Computed values

Compound  Space group  Case  Theory  Tr(κ_L)/3 at 300 K (BTE, ML interatomic potential) [W/mK]  κ_ph at 300 K along the most thermally conductive direction, from the BTE using a machine learning potential (MLP) [W/mK]  min. principal κ_L (300 K, BTE, MLIP) [W/mK]  κ_L,max/κ_L,min at 300 K (MLIP, BTE)  MLIP-BTE average κ_lat at 300 K with no isotope scattering [W/mK]  Mean frequency-normalised phonon linewidth at 300 K from MLIP-based Boltzmann transport [%]  lab value
PdSeS  Pca21  temperature: 300  Boltzmann equation in PET-MAD, on a structure that the potential relaxed and DFT didn't  6.38  9.99  0.41  24.55  6.57  0.93  -
Lu4HfGe2O12  C2/m  temperature: 300  Boltzmann equation in PET-MAD, on a structure that the potential relaxed and DFT didn't  11.39  12.31  9.87  1.25  11.52  1.42  -
BeAlSbTe  R3m  temperature: 300  Boltzmann equation in PET-MAD, on a structure that the potential relaxed and DFT didn't  31.27  35.12  29.35  1.20  34.01  0.59  -
α-zinc phosphide  -  temperature: 300  Boltzmann equation in PET-MAD, on a structure that the potential relaxed and DFT didn't  0.76  0.83  0.61  1.35  0.76  7.36  -
Cs-Al-Bi compound Cs2AlBi2  Pnma  temperature: 300  Boltzmann equation in PET-MAD, on a structure that the potential relaxed and DFT didn't  0.24  0.34  0.19  1.79  0.24  3.95  -
CdGa2GeAs4  I-4  temperature: 300  Boltzmann equation in PET-MAD, on a structure that the potential relaxed and DFT didn't  11.51  12.09  10.36  1.17  11.72  0.84  -
magnesium nickel oxide (Mg2NiO3)  Immm  temperature: 300, grain: 20  Boltzmann equation in PET-OMat, on a structure that the potential relaxed and DFT didn't  24.82  26.65  22.55  1.18  25.85  1.22  -
tin arsenide (Sn3As4)  P-43m  temperature: 300  Boltzmann equation in PET-MAD, on a structure that the potential relaxed and DFT didn't  11.10  11.10  11.10  1.00  11.57  0.50  -
cadmium hafnium nitride (CdHfN2)  R-3m  temperature: 300  Boltzmann equation in PET-MAD, on a structure that the potential relaxed and DFT didn't  9.63  11.48  5.94  1.93  9.81  3.02  -
barium tin sulfide (BaSn7S8)  Cm  temperature: 300  Boltzmann equation in PET-MAD, on a structure that the potential relaxed and DFT didn't  1.00  1.39  0.53  2.63  1.01  4.08  -
CdAs2 (cadmium diarsenide)  Pna2_1  temperature: 300  Boltzmann equation in PET-MAD, on a structure that the potential relaxed and DFT didn't  3.82  4.07  3.58  1.14  3.85  1.87  -
LaAlTeO6  P312  temperature: 300  Boltzmann equation in PET-MAD, on a structure that the potential relaxed and DFT didn't  8.46  8.70  7.97  1.09  8.50  1.14  -
HgGa2GeAs4  I-42m  temperature: 300, grain: 50  Boltzmann equation in PET-MAD, on a structure that the potential relaxed and DFT didn't  7.12  7.42  6.54  1.13  7.20  1.09  -
wurtzite magnesium sulphide  P6_3mc  temperature: 300, grain: 20  Boltzmann equation in PET-MAD, on a structure that the potential relaxed and DFT didn't  40.33  42.05  39.46  1.07  42.74  0.62  -
palladium tin oxide (Pd2SnO6)  Pnnm  temperature: 300  Boltzmann equation in PET-MAD, on a structure that the potential relaxed and DFT didn't  15.00  16.00  13.84  1.16  15.30  0.94  -
aluminum chromium molybdenum oxide (Al2CrMoO6)  P-3m1  temperature: 300, grain: 20  Boltzmann equation in PET-OMat, on a structure that the potential relaxed and DFT didn't  37.48  44.59  23.28  1.92  39.00  0.66  -
MgFeO2  R-3m  temperature: 300, grain: 20  Boltzmann equation in PET-OMat, on a structure that the potential relaxed and DFT didn't  7.43  8.27  5.74  1.44  7.50  4.16  -
Cs2Hg2CdSe4  Ibam  temperature: 300  Boltzmann equation in PET-MAD, on a structure that the potential relaxed and DFT didn't  0.38  0.42  0.35  1.20  0.39  5.37  -
copper nickel tungsten selenide (Cu2NiWSe4)  P-42m  temperature: 300  Boltzmann equation in PET-MAD, on a structure that the potential relaxed and DFT didn't  5.98  6.06  5.84  1.04  6.05  1.79  -
AlN  F-43m  temperature: 300, grain: 20  Boltzmann equation in PET-MAD, on a structure that the potential relaxed and DFT didn't  289.11  289.11  289.11  1.00  289.47  0.18  AlN (phase not stated): thermal conductivity 180 W/(m K) (ceramic, sintered with 8% Y2O3, yttrium aluminate second phase)
AgP4N7  C2/c  temperature: 300  Boltzmann equation in PET-MAD, on a structure that the potential relaxed and DFT didn't  7.63  13.15  4.10  3.20  7.66  1.20  -
Ag3Sn2Ge3P6  I-43m  temperature: 300  Boltzmann equation in PET-MAD, on a structure that the potential relaxed and DFT didn't  0.58  0.58  0.58  1.00  0.58  6.15  -
ordered MgSe0.6S0.4  P-1  temperature: 300  Boltzmann equation in PET-MAD, on a structure that the potential relaxed and DFT didn't  2.94  3.13  2.67  1.17  2.96  3.16  -
SrCaCdSb2  Cmc21  temperature: 300  Boltzmann equation in PET-MAD, on a structure that the potential relaxed and DFT didn't  0.96  1.28  0.75  1.71  0.96  3.14  -
CsTiWAsO8  P3  temperature: 300  Boltzmann equation in PET-MAD, on a structure that the potential relaxed and DFT didn't  0.93  1.15  0.49  2.34  0.93  5.73  -
osmium zinc germanide (OsZnGe)  I4mm  temperature: 300  Boltzmann equation in PET-MAD, on a structure that the potential relaxed and DFT didn't  7.44  7.52  7.40  1.02  7.76  1.09  -
AlF3 (aluminum trifluoride)  Fd-3m  temperature: 300  Boltzmann equation in PET-MAD, on a structure that the potential relaxed and DFT didn't  13.43  13.43  13.43  1.00  13.43  1.04  AlF3 (phase not stated): thermal conductivity 0.31 W/(m K) (cross-plane, 0.194-0.544 um film on sapphire)
CuBe2GaSe4  I-4  temperature: 300  Boltzmann equation in PET-MAD, on a structure that the potential relaxed and DFT didn't  12.41  12.95  11.33  1.14  12.69  0.93  -
AlSiCN  P3m1  temperature: 300, grain: 20  Boltzmann equation in PET-MAD, on a structure that the potential relaxed and DFT didn't  233.42  255.14  189.96  1.34  242.93  0.18  -
CdSnP2 (cadmium tin phosphide)  P-4m2  temperature: 300, grain: 20  Boltzmann equation in PET-MAD, on a structure that the potential relaxed and DFT didn't  20.59  21.04  19.71  1.07  21.99  0.45  CdSnP2 (chalcopyrite, I-42d): thermal conductivity 14 W/(m K) (300 K)
Al2GeTe  P-4m2  temperature: 300  Boltzmann equation in PET-MAD, on a structure that the potential relaxed and DFT didn't  31.21  31.50  30.64  1.03  33.56  0.56  -
MgBeSiTe4  P222  temperature: 300  Boltzmann equation in PET-MAD, on a structure that the potential relaxed and DFT didn't  7.74  9.38  4.52  2.07  8.08  0.80  -